First-principles data

OH-terminated amorphous SiO2 (4.1 OH nm⁻²), band of the Si-Cl stretch of Cl bonded to Si (mixed with the skeletal bend at Si bonded to two C, Cl and O; one mode per cell) at the reacting site after the step O-H* + SiMe3Cl → O-SiMe2Cl* + CH4, 1.5 nm² supercell by r2SCAN+rVV10 (remark: one small patch, and a learned potential made the glass; the product may have lower forms) => mean length of the bonds involved in the stretch 2.097 angstrom, Cartesian interatomic force constant along the bond 10.9 eV/Å²